First-principles data

With DLPNO-CCSD(T)/CBS//B3LYP-D4 plus ωB97M-V/SMD solvation, we obtain for the aqueous-phase reaction between HOCl and SiH$_2$(SiH$_3$)$_2$ forming HCl and SiH(OH)(SiH$_3$)$_2$ (un-ionized molecules at 1 M in pure water, without explicit solvation) (remark: checked against only a few measurements) a Gibbs energy of reaction at 25 °C of -319.0 kJ/mol.

With harmonic transition-state theory on RPBE//rev-vdW-DF2, we obtain for H* + MoO$_2$Br$_2$* → HBr* + MoO$_2$Br* on Si-terminated tetragonal MoSi$_2$(112) (remark: the surface itself rearranges) a log10 of the backward rate constant in s⁻¹ (300 °C, per site at unit coverages) of 6.5.

With ωB97X-D3(BJ), we obtain for the homogeneous gas reaction in which Pt(CH$_3$)$_2$(CO)$_2$ oxidatively adds NH$_3$ to afford PtH(CH$_3$)$_2$(NH$_2$)(CO)$_2$ a reaction entropy at 298 K and 1 bar of -147.7 J/(mol K) and a zero-point contribution to the reaction enthalpy of 4.1 kJ/mol.

With ωB97M-V//ωB97X-D3(BJ), we obtain for the bimolecular gas-phase abstraction step SiCl$_3$ + RhCl(CO)$_2$ → SiCl$_4$ + Rh(CO)$_2$ a Eckart tunneling factor at the highest transition state (100 °C) of 1, a Eckart tunneling factor at the highest transition state (200 °C) of 1, a Eckart tunneling factor at the highest transition state (300 °C) of 1 and a Eckart tunneling factor at the highest transition state (400 °C) of 1.